Calculations on a Zn atom (bonded to 4 O at 1.95 to 2.09 Å) in amorphous Ga-Zn oxide (Ga:Zn = 1:5) (defect-free, quenched sample 4) with LAK on r2SCAN geometries (remark: such values missed their lab check; a learned potential made the glass; the sign means little, as η is near 1) yield a zinc-67 quadrupolar coupling C_Q of 8.2 MHz.
Calculations on a Tc dopant on a Ga site in hexagonal gallium nitride (charge +1, spin 1/2, about Cs symmetry, nucleus: Ga with 4 N at 1.93 to 1.98 Å, 3.15 Å from the atom with the most spin, mean of 4 alike) with DD-PBE0 on HSE06 geometries (remark: the isotropic part lacks core polarization) yield a Fermi contact term for ⁶⁹Ga of 19.7 MHz and an axial hyperfine coupling constant b of ⁶⁹Ga (with A∥ = a + 2b) of 1.87 MHz.
With r2SCAN on r2SCAN+rVV10 geometries, we obtain for a W atom (in CH3Cl3W; bonded to C and 3 Cl, and to O of the surface) of the adsorbed product of the step O-WCl4* + AlMe3 → O-WMeCl3* + AlMe2Cl (earlier: WCl5 binds at O-H and loses Cl as HCl) on α-cristobalite SiO2(101) with 4.9 single silanols per nm² (coverage 0.61 per nm²) (remark: the product may have lower forms) a ground-state q_Bader(W) of 2.30 e, a final-state partial charge on W from Bader analysis, including the charge of the core hole of 2.07 e, a local spin magnetic moment on W in the ground state of 0.85 μB, a spin magnetic moment localised on the tungsten site with the core-level vacancy present of 0.83 μB and an adsorbate Bader electron gain in the core-hole state (overstates charge transfer) of 0.32.
Calculations on a single Ir adatom at a B step (with a triangular microfacet) of Au(111) with transition-state theory on PBEsol with r2SCAN+rVV10's prefactor (remark: the same calculation in r2SCAN+rVV10 missed its lab check on barriers; the adatom is metastable, as it's lower once it enters or rearranges the surface; functionals disagree on its spin) yield a terrace site-to-site jump frequency per path at 25 °C of 2e+09 s⁻¹, a terrace site-to-site jump frequency per path at 100 °C of 8e+09 s⁻¹, a terrace site-to-site jump frequency per path at 250 °C of 3.9e+10 s⁻¹ and a terrace site-to-site jump frequency per path at 400 °C of 9.5e+10 s⁻¹.
Calculations on interstitial As in zinc-blende GaAs (F-43m) (net spin 0 μB at charge +1 and 1 μB at charge 0, in a metastable form at charge 0) with HISS (remark: one vibration describes it poorly; from an extrapolated curve; such values missed their lab check) yield a Huang–Rhys factor S for relaxation in charge state 0 from the geometry of charge state +1 of 47.
Calculations on an ordered monolayer of the thiol C11H24OS (R-SH → RS* + ½ H2, R = 11-hydroxyundecyl) on clean NiAl(110) (1-molecule cell, 4.33 molecules/nm²) with rev-vdW-DF2 yield a number of tail bonds in the gauche conformation of 0 per cell, a mean number of surface anchoring bonds of 2 per molecule, an adsorbate–surface S–Ni bond length of 2.27 angstrom and an adsorbate–surface S–Al bond length of 2.36 angstrom.
Calculations on one impact of a neutral 25 eV Ar atom on hydroxylated monoclinic HfO2(-111) with 2.3 terminal OH and 2.3 bridging OH per nm², after 4.6 exchanges per nm² of OH for Cl (perpendicular incidence, target point 0.1 Å from the highest Hf, line 1.97 Å from Cl lying 1.2 Å above the top and 0.10 Å from Hf lying 0.3 Å below the top, substrate at 0 K) with r2SCAN molecular dynamics (remark: not checked against measurements; one trajectory, not a mean) yield an exit angle of the scattered Ar from the surface normal of 28 degrees and an angle through which the reflected Ar projectile is deflected from its original direction of 152 degrees.
Calculations on Ni diffusion by exchange with a vacancy in OsAl intermetallic (#221) (on the Al sublattice, in a pair with one Al vacancy) with r2SCAN yield a Bader atomic charge of nickel in the transition-state configuration of 0.14 e, a magnetic moment of Ni at the transition state of 0 μB, a transition-state relaxation volume of -1.5 Å3, a closest Ni-Os contact in the saddle-point configuration of 2.52 angstrom and a closest Ni-Al contact in the saddle-point configuration of 2.98 angstrom.
Calculations on a pair made of an Y dopant on a Zr site and an Al dopant on a Si site in ZrSiO4 (zirconium silicate) (#141) (charge -1, spin 1/2, about Cs symmetry, nucleus: Si with 4 O at 1.61 to 1.63 Å, 4.02 Å from the atom with the most spin) with PBEsol on HSE06 geometries (remark: the isotropic part lacks core polarization) yield a Fermi-contact hyperfine coupling a for silicon-29 of 0.42 MHz and an anisotropic part b of the silicon-29 hyperfine interaction (where A∥ = a + 2b) of -0.15 MHz.
Calculations on a C vacancy near the interface of SiO2 on 4H-SiC(1-100) (2.1 Å into the 4H-SiC from interface 2, at a site bonded to 4 Si) with HSE06 (remark: one site in one model; the defect moves or rebonds away from this site; this method missed its lab check; includes rebonding) yield an optical transition level for charge +1 → 0 above E_V of 4H-SiC of 2.93 eV, a reorganization energy in the final charge state, q = +1 → 0 of 0.71 eV, an optical transition level for charge 0 → +1 above E_V of 4H-SiC of 0.78 eV, a reorganization energy in the final charge state, q = 0 → +1 of 1.43 eV and a mass-weighted displacement ΔQ between charge states +1 and 0 of 12.5 amu^½ Å.
With r2SCAN+rVV10, we obtain for Re on Ge's site in Ge4SeS3 (P-1) (an ordered alloy, on the 2i site with 2 S + 1 Se neighbours at a mean 2.48 Å) a QTAIM charge of the Re atom with the defect in the +1 charge state of 0.89 e, a QTAIM charge of the Re atom with the defect in the 0 charge state of 0.73 e and a QTAIM charge of the Re atom with the defect in the -1 charge state of 0.57 e.
With RPBE//r2SCAN+rVV10, we obtain for the ligand transfer F* + Al(C2H5)3 → C2H5* + AlF(C2H5)2, which hands C2H5 to a top In atom (originally bonded to 3 O and 3 F) on fluorinated bixbyite In2O3(111), with 3.4 F per nm² (1.78 nm² cell) (remark: not checked against measurements) an energy of reaction between the separated reactants and the separated products of 0.10 eV, an energy of the adsorbed products relative to the separated reactants, before desorption of -0.44 eV and an energy change on desorption of the gaseous product of 0.54 eV.
Calculations on a Ge dopant on a Hf site in zircon-type hafnium silicate (N↑ − N↓ equivalent to 1 μB at q = +1 and 0 μB at q = 0) with DD-r2SCAN yield a mass-weighted displacement ΔQ between charge states +1 and 0 of 2.77 amu^½ Å and a largest shift in atomic position between the relaxed +1 and 0 charge states of 0.15 angstrom.
Calculations on the reaction MoF5* + SiI3* → MoF4* + SiFI3* on Si-terminated Mo5Si3(110) with r2SCAN+rVV10//rev-vdW-DF2 (remark: the same calculation in rev-vdW-DF2 missed its lab check) yield an energy barrier measured from the isolated adsorbed reactants of 1.17 eV.
With PBEsol on r2SCAN geometries, we obtain for interstitial Na in TaB2 (tantalum diboride) (#191) (remark: not checked against measurements; it pushes an atom of B off its site) a heat of solution of Na from bulk sodium of 11.85 eV.
Calculations on an O atom (bonded to 1 In and 2 Ga; 2.97 Å from the defect) at interstitial H (charge +1; as a hydroxyl; nearest metals In at 2.5 Å, Ga at 2.6 Å, In at 2.6 Å, Ga at 2.8 Å and In at 2.8 Å) in amorphous In-Ga mixed oxide with a molar In-to-Ga ratio of 2:1 with r2SCAN (remark: not checked against measurements; a learned potential made the glass; without the cell's charged background, about 0.2 eV higher per unit of positive charge; with the core hole its sign may differ) yield an initial-state oxygen 1s core-electron binding energy minus its mean value in the film without defects of 0.16 eV and an initial-state O 1s core-level binding energy shift relative to the same atom in the defect-free structure of 0.03 eV.
Calculations on Ag on Al's site in α-Al2O3 (R-3c) (net spin 1 μB at charge +1 and 2 μB at charge 0) with DD-r2SCAN + one-dimensional multiphonon theory with HSE06 coupling (remark: from an extrapolated curve; other routes probably dominate; depends on where the coupling is taken; such values missed their lab check badly, and real capture can be far faster) yield a hole capture cross-section σ_p at 300 K via direct multiphonon emission, defect charge q = 0 before capture of 4.1e-22 cm².
Calculations on the reaction Al(acac)(CH3)2* → Al(acac)(CH3)* + CH3* on Al-terminated Ni2Al3(10-11) (acac: acetylacetonate) with rev-vdW-DF2 (remark: this method puts whole depositions too far uphill) yield a reaction energy with each species adsorbed separately of -0.31 eV.
Calculations on atomic O on CO-precovered Ir(211) (7.3 CO/nm²) (in-plane cell area 1.09 nm²) with rev-vdW-DF2 (remark: this method missed its lab check on clean surfaces; the layer rearranges into a higher form than its reference, and a lower one may exist; the layer has a lower arrangement that the search missed) yield a formation energy referenced to gas-phase H2O and H2 of 0.25 eV and a coverage-induced change in adsorption energy from the clean surface (positive if weaker) of 0.46 eV.
Calculations on a pair made of interstitial Ni and a S substitutional in diamond cubic silicon (charge +2, C1 symmetry, atom: the defect's S, with 1 Ni and 4 Si as neighbours) with r2SCAN yield an ω_E (stiffest axis, all other atoms clamped) of 324 cm^-1, a ν̃_E (intermediate-stiffness axis, all other atoms fixed) of 270 cm^-1, a lowest vibrational wavenumber from the single-atom partial Hessian (all other atoms frozen) of 114 cm^-1 and an Einstein frequency along the stiffest axis (all other atoms fixed, 64-site supercell, single k-point) of 329 cm^-1.
With r2SCAN on r2SCAN+rVV10 geometries, we obtain for hexagonal 2H-MoS2 (P63/mmc) with S sites 2.08% occupied by Sb (7.7×10²⁰ dopants/cm³) (layered crystal in bulk form, neutral dopant superlattice, r2SCAN+rVV10 cell parameters of the undoped host, SOC excluded) (remark: not checked against measurements; one dopant per cell can't show mixed charge states) a free-hole-to-acceptor ratio p/N_A of 1.
Calculations on a pair made of interstitial F and a Ga dopant on a Zr site in monoclinic zirconia (ground-state structure at each charge state q) with HSE06 (remark: not checked against measurements) yield a minimum principal component of the elastic dipole tensor, charge state -2, Fermi level at the valence band maximum (positive for expansion) of -9.7 eV, an elastic dipole tensor, middle principal component, q = -2, E_F at VBM, positive if the defect expands the lattice of -1.1 eV and a most positive principal value of the elastic dipole tensor for charge state -2, Fermi level pinned at the VBM (positive for an expansive defect) of 4.6 eV.
With RPBE//rev-vdW-DF2, we obtain for the reaction Mo((CH3)3CN)2(N(CH3)2)2* → Mo((CH3)3CN)2(CH3NCH2)(N(CH3)2)* + H* on Mo(321) precovered with 7.8 H per nm² (in-plane cell area 1.67 nm²) (remark: the clean surface's value is doubtful) an E_TS(covered) − E_TS(clean), both relative to the gas phase of 0.90 eV.
Calculations on an As dopant on a Ga site in beta-gallium oxide (#12) (charge +1, spin 1/2, on the Ga site with 4 O at a mean 1.84 Å, about Cs symmetry, nucleus: O with 1 As at 1.80 Å and 2 Ga at 1.96 Å, 1.8 Å from the atom with the most spin) with r2SCAN on HSE06 geometries (remark: this charge is never the stable one) yield a local spin population from Voronoi analysis of 0.187 electrons.